Simulation summary

alpha-cristobalite SiO₂ (101) surface carrying 4.9 × 10¹⁴ single silanols/cm², band of the O-H stretch of weakly hydrogen-bonded OH bonded to Si (the lower in wavenumber of 2 such; 2 modes per cell) at the reacting site before the step O-H* + MoCl5 → O-MoCl4* + HCl, supercell cross-section 1.6 nm²; r2SCAN+rVV10 (remark: such values missed their lab check in r2SCAN+rVV10); intensity-weighted mean harmonic frequency: 3697 cm⁻¹; harmonic frequency ω of the deuterated analog (D for H): 2693 cm⁻¹